First-principles data

crystal	symmetry	case	method	remark	result
K2Au2SnS4	P-1	Sb on Sn's site	DFT-HSE06	-	(+1/0) level relative to the valence band maximum 1.67 eV; donor ionization energy (+1/0) 0.99 eV; acceptor ionization energy (0/−1) 1.86 eV; (0/−1) level's depth below the conduction band minimum 0.81 eV
tetragonal Sr$_{3}$O(CO$_{4}$)	I4/mcm	sodium-for-strontium substitution (Na$_{Sr}$), Wyckoff site 8h, x = 0.18, y = 0.68, z = 0	DFT-HSE06	-	(+1/−1) level relative to the valence band maximum 1.04 eV; (+1/−1) level's depth below the conduction band minimum 5.55 eV
orthorhombic GeSe	-	arsenic-for-germanium substitution (As$_{Ge}$)	r²SCAN+rVV10 with HSE06 band edges	-	(+1/−1) level relative to the valence band maximum 0.93 eV; (+1/−1) level's depth below the conduction band minimum 0.43 eV
fergusonite YTaO$_{4}$	C2/c	yttrium on the tantalum site (Y$_{Ta}$)	r²SCAN with HSE06 band edges	further charges may be stable	(−1/−2) level relative to the valence band maximum 1.60 eV; (−1/−2) level's depth below the conduction band minimum 4.12 eV
LaYZn2As2O2	P4mm	point defect Al_Zn	DFT-HSE06	-	(+1/0) level relative to the valence band maximum 1.57 eV; donor ionization energy (+1/0) 0.00 eV
Al2(CN2)3	R-3c	Al on N's site	DFT-HSE06	further charges may be stable	(+4/+2) level relative to the valence band maximum 2.12 eV; (+4/+2) level's depth below the conduction band minimum 2.05 eV; (+2/0) level relative to the valence band maximum 2.86 eV; (+2/0) level's depth below the conduction band minimum 1.31 eV; (0/−2) level relative to the valence band maximum 3.16 eV; (0/−2) level's depth below the conduction band minimum 1.02 eV
chalcopyrite AgGaS$_{2}$	I-42d	gallium on the silver site (Ga$_{Ag}$)	DFT-HSE06	further charges may be stable	(+2/0) level relative to the valence band maximum 1.50 eV; (+2/0) level's depth below the conduction band minimum 0.78 eV
orthorhombic ordered Mg$_{0.5}$Zn$_{0.5}$Se	Pna2$_{1}$	selenium vacancy (V$_{Se}$), 4a site at (0.09, 0.13, 0.38)	DFT-HSE06	-	(+2/0) level relative to the valence band maximum 1.75 eV; (+2/0) level's depth below the conduction band minimum 1.38 eV; acceptor ionization energy (0/−1) 3.09 eV; (0/−1) level's depth below the conduction band minimum 0.04 eV; (−1/−2) level relative to the valence band maximum 3.12 eV; (−1/−2) level's depth below the conduction band minimum 0.00 eV
Zn$_{2}$SiO$_{4}$ phase III	-	phosphorus-for-silicon substitution (P$_{Si}$)	DFT-HSE06	-	(+1/0) level relative to the valence band maximum 4.58 eV; donor ionization energy (+1/0) 0.12 eV
KPt2S3	R-3m	Pt vacancy, site 9e at 0.5 0 0	DFT-HSE06	further charges may be stable	(+2/0) level relative to the valence band maximum 0.55 eV; (+2/0) level's depth below the conduction band minimum 1.57 eV; (0/−2) level relative to the valence band maximum 1.14 eV; (0/−2) level's depth below the conduction band minimum 0.98 eV
orthorhombic ordered Sn$_{0.75}$Ge$_{0.25}$O$_{2}$	Immm	germanium on the tin site (Ge$_{Sn}$), 4f site at (0.25, 0.5, 0)	DD-RSH-CAM	-	(+2/+1) level relative to the valence band maximum 1.24 eV; (+2/+1) level's depth below the conduction band minimum 2.97 eV; (+1/0) level relative to the valence band maximum 1.66 eV; donor ionization energy (+1/0) 2.55 eV
monoclinic Al$_{2}$Ge$_{2}$O$_{7}$	C2/c	magnesium-for-aluminum substitution (Mg$_{Al}$)	r²SCAN with HSE06 band edges	-	(+3/+2) level relative to the valence band maximum 0.66 eV; (+3/+2) level's depth below the conduction band minimum 4.96 eV; acceptor ionization energy (0/−1) 1.36 eV; (0/−1) level's depth below the conduction band minimum 4.26 eV
rhombohedral KAsF$_{6}$	R-3m	oxygen-for-fluorine substitution (O$_{F}$)	r²SCAN with HSE06 band edges	-	(+2/+1) level relative to the valence band maximum 0.44 eV; (+2/+1) level's depth below the conduction band minimum 7.52 eV; (+1/0) level relative to the valence band maximum 1.52 eV; donor ionization energy (+1/0) 6.45 eV; acceptor ionization energy (0/−1) 4.75 eV; (0/−1) level's depth below the conduction band minimum 3.21 eV
monoclinic Cu$_{2}$B$_{2}$SeS$_{3}$	C2	sulfur vacancy (V$_{S}$), Wyckoff 4c, x = 0.25, y = 0.77, z = 0.31	r²SCAN with HSE06 band edges	further charges may be stable	(+2/0) level relative to the valence band maximum 0.46 eV; (+2/0) level's depth below the conduction band minimum 2.11 eV; acceptor ionization energy (0/−1) 1.59 eV; (0/−1) level's depth below the conduction band minimum 0.98 eV; (−1/−2) level relative to the valence band maximum 1.94 eV; (−1/−2) level's depth below the conduction band minimum 0.63 eV
orthorhombic SrIn$_{2}$Se$_{4}$	Fddd	strontium on the indium site (Sr$_{In}$), Wyckoff site 32h, x = 0.09, y = 0.0, z = 0.95	DFT-HSE06	further charges may be stable	acceptor ionization energy (0/−1) 0.60 eV; (0/−1) level's depth below the conduction band minimum 1.95 eV
tetragonal BaLa$_{2}$ZnO$_{5}$	I4/mcm	lithium-for-zinc substitution (Li$_{Zn}$)	DFT-HSE06	-	(+1/−1) level relative to the valence band maximum 0.71 eV; (+1/−1) level's depth below the conduction band minimum 3.94 eV